DFT results

Ba$_2$LaTi$_2$O$_7$ in #139, H$_\text{i}$[0], supercell of 24 atoms by hybrid DFT (HSE06) -> density of states within about 0.4 eV of the Fermi level 0.081 states/eV per atom
CaCu2Ga3 in P6/mmm, neutral Ga-on-Cu antisite, 36-atom cell by DFT (PBEsol) -> density of states within about 0.4 eV of the Fermi level 0.255 states/eV per atom
CaAgGe$_2$ in #62 by HISS -> density of states within about 0.4 eV of the Fermi level 0.195 states/eV per atom
Sc$_2$Ir$_6$B in #225 by DFT (r2SCAN) (remark: doubtful) -> density of states within about 0.4 eV of the Fermi level 0.410 states/eV per atom
PtNi$_{12}$Sb$_3$ in #123, Co$_\text{Ni}$ (site 5 of 5), 8.33% Co doping by DFT (LDA) -> density of states within about 0.4 eV of the Fermi level 1.262 states/eV per atom, spin polarisation near the Fermi level -4.50 %, net spin moment of the cell 0.637 μB, largest spin moment on one atom 0.102 μB
Ti$_5$Nb$_3$C$_4$ in #8, Va$_\text{Nb}$[0] (site 2 of 2), supercell of 24 atoms by DFT (LDA) -> density of states within about 0.4 eV of the Fermi level 0.632 states/eV per atom
CoPt$_3$ in #221, Bi$_\text{Pt}$, sublattice concentration 1/24 by DFT (PBEsol) -> density of states within about 0.4 eV of the Fermi level 1.298 states/eV per atom, spin polarisation near the Fermi level -48.01 %, net spin moment of the cell 21.6 μB, largest spin moment on one atom 1.927 μB
AgInSe$_2$ in #166, Pt$_\text{Ag}$, sublattice concentration 1/7 by DFT (r2SCAN) -> density of states within about 0.4 eV of the Fermi level 0.258 states/eV per atom
NpCo$_2$Si$_2$ in #139 by rVV10 (remark: not the ground state) -> density of states within about 0.4 eV of the Fermi level 1.416 states/eV per atom, spin polarisation near the Fermi level 55.58 %, largest spin moment on one atom 3.305 μB
Sc5Ga3 in C2/m, Y substituting for Sc (site 3 of 4), 1 in 20 by r2SCAN+SOC -> density of states within about 0.4 eV of the Fermi level 0.790 states/eV per atom
ScIrRuAs$_2$ in #22 by DFT (r2SCAN) -> density of states within about 0.4 eV of the Fermi level 0.435 states/eV per atom, energy of mixing from ScRu2As2 and ScIr2As2 in the I4/mmm structure -22.75 meV/atom
Sr2Au6AgZn in C2/m, neutral H interstitial, 30-atom cell by DFT (PBEsol) -> density of states within about 0.4 eV of the Fermi level 0.338 states/eV per atom